Calculated properties

When Ru on Hf's site in monoclinic HfO2 (P21/c) (net spin 1 μB at charge -1 and 0 μB at charge -2) is calculated with HISS (remark: the host also self-traps holes; such values missed their lab check), the E$_{em}$ for hole capture at q = -2 (vertical, if radiative) is 3.71 eV and the vertical absorption energy for exciting a valence band electron to the defect at charge -1 is 5.69 eV.
We ran r2SCAN on $\mathrm{H_{i}}$–$\mathrm{Sb_{Si}}$ in Si (net magnetization 0 μB (q = +2), 1 μB (q = +1)) (remark: one charge is never the lowest (negative U); the pair isn't bound at some charges; such energies were too low in their lab check) and found that its vertical optical emission energy, conduction band to defect, charge +2 before capture is 0.39 eV, its vertical optical ionization energy, electron to the conduction band, initial charge state +1 is 0.48 eV, its E$_{em}$ for hole capture at q = +1 (vertical, if radiative) is 0.29 eV and its vertical absorption energy for exciting a valence band electron to the defect at charge +2 is 0.39 eV.
When a $\mathrm{O_{i}}$ center in 4H-SiC (No. 186) (spin-polarized, total moment 1 μB at charge state -1 and 0 μB at charge state -2, not the lowest-energy structure but a metastable one at charge state -1) is calculated with DD-r²SCAN (remark: one charge is never the lowest (negative U); such values missed their lab check), the vertical optical emission energy, conduction band to defect, charge -1 before capture is 1.44 eV, the vertical optical ionization energy, electron to the conduction band, initial charge state -2 is 2.99 eV, the E$_{em}$ for hole capture at q = -2 (vertical, if radiative) is 0.51 eV and the vertical absorption energy for exciting a valence band electron to the defect at charge -1 is 2.06 eV.